Within PBEsol, MgCuTe2 (Amm2) is found to have a resistivity ρ at 300 K of 52 micro-ohm cm. Within r2SCAN, Al3RhTa2 (P6_3/mmc, hexagonal) is found to have a resistivity ρ at 300 K of 40 micro-ohm cm. Zr2HfC2N (P-3m1) was studied in PBEsol, where its resistivity ρ at 300 K equals 11 micro-ohm cm. Within r2SCAN, BaPdAgZn (R3m) is found to have a resistivity ρ at 300 K of 16 micro-ohm cm. Within r2SCAN, InV4MgN2 (P-6m2, hexagonal) is found to have a resistivity ρ at 300 K of 43 micro-ohm cm. IrRh2V (Ama2, orthorhombic) was studied in r2SCAN, where its resistivity ρ at 300 K equals 13 micro-ohm cm. Within PBEsol, Nb3V (Fm-3m, cubic) is found to have a resistivity ρ at 300 K of 23 micro-ohm cm. Ti2Zr3Mg (P4/mmm, tetragonal) was studied in r2SCAN, where its resistivity ρ at 300 K equals 70 micro-ohm cm. Within PBEsol, Al2Nb (Pmmn, orthorhombic) is found to have a resistivity ρ at 300 K of 19 micro-ohm cm. Within PBEsol, NiLu (Pm-3m, cubic) is found to have a resistivity ρ at 300 K of 8 micro-ohm cm. Within PBEsol, CdSrSi (P6_3/mmc, hexagonal) (using the SrAgSi cell parameters) is found to have a resistivity ρ at 300 K of 87 micro-ohm cm. Within PBEsol, Mo2WTa2 (I4mm, tetragonal) is found to have a resistivity ρ at 300 K of 5 micro-ohm cm. Within r2SCAN, Mo (Im-3m) (-1% uniaxial strain along [110]) is found to have a resistivity ρ at 300 K of 5 micro-ohm cm. In the lab, unstrained Mo (Im-3m) shows a resistivity of 5.2 μΩ cm (293 K). Within PBEsol, GaZr6Sb (Pm-3, cubic) (using the Ta6GaSb cell parameters) is found to have a resistivity ρ at 300 K of 58 micro-ohm cm. TaZrSi (P4/nmm, tetragonal) was studied in PBEsol, where its resistivity ρ at 300 K equals 16 micro-ohm cm. Within PBEsol, VNbN2 (Imm2, orthorhombic) (uniaxial strain ε = -1.2% along [001]) (remark: doubtful) is found to have a resistivity ρ at 300 K of 26 micro-ohm cm. Within PBEsol, Al2Pt4ZrY (P-6m2, hexagonal) is found to have a resistivity ρ at 300 K of 24 micro-ohm cm. Within PBEsol, TaHfSi (Fmmm) is found to have a resistivity ρ at 300 K of 28 micro-ohm cm. Rh6WV (P4/mmm, tetragonal) was studied in PBEsol, where its resistivity ρ at 300 K equals 11 micro-ohm cm. Au2In3Sb (R3m) was studied in PBEsol, where its resistivity ρ at 300 K equals 18 micro-ohm cm. ZrHf3N4 (Pmmm, orthorhombic) was studied in PBEsol, where its resistivity ρ at 300 K equals 12 micro-ohm cm. AlZnCuNi (P4mm, tetragonal) was studied in r2SCAN, where its resistivity ρ at 300 K equals 6 micro-ohm cm. TaNi2Al3 (P4/mmm) was studied in r2SCAN, where its resistivity ρ at 300 K equals 13 micro-ohm cm. Within PBEsol, MoVC (P31m, trigonal) is found to have a resistivity ρ at 300 K of 36 micro-ohm cm.